{"compound": "Ca3Bi2Te6", "space_group": "R-3m", "method": "the study of doping limits (r2SCAN+rVV10, against HSE06's band edges)", "n-type doping limit below the conduction-band bottom [eV]": 0.42, "p-type doping limit above the valence-band top [eV]": 0.22}
{"compound": "chalcopyrite ZnSiAs₂", "method": "the study of doping limits (r2SCAN, against HSE06's band edges)", "n-type doping limit below the conduction-band bottom [eV]": 0.442, "p-type doping limit above the valence-band top [eV]": -0.37}
{"compound": "MgCu₂SiTe₃S", "space_group": "Cm", "method": "the study of doping limits (r2SCAN+rVV10, against HSE06's band edges)", "n-type doping limit below the conduction-band bottom [eV]": 0.985, "p-type doping limit above the valence-band top [eV]": -0.14}
{"compound": "baddeleyite-type TaON", "method": "the study of doping limits (r2SCAN+rVV10, against HSE06's band edges)", "n-type doping limit below the conduction-band bottom [eV]": -0.35, "p-type doping limit above the valence-band top [eV]": 1.99}
{"compound": "SnZnTl₂Se₄", "space_group": "I-42m", "method": "the study of doping limits (r2SCAN, against HSE06's band edges)", "n-type doping limit below the conduction-band bottom [eV]": 0.36}
{"compound": "Ag₂BaSiTe₄", "space_group": "I222", "method": "the study of doping limits (r2SCAN, against HSE06's band edges)", "n-type doping limit below the conduction-band bottom [eV]": 0.72}
{"compound": "InScSe₃", "space_group": "Cmc2₁", "method": "the study of doping limits (r2SCAN+rVV10, against HSE06's band edges)", "n-type doping limit below the conduction-band bottom [eV]": -0.22, "p-type doping limit above the valence-band top [eV]": 0.22, "higher doping limit [eV]": 0.22}
{"compound": "InSbSe₃", "space_group": "Pnma", "method": "the study of doping limits (r2SCAN+rVV10, against HSE06's band edges)", "n-type doping limit below the conduction-band bottom [eV]": 0.07}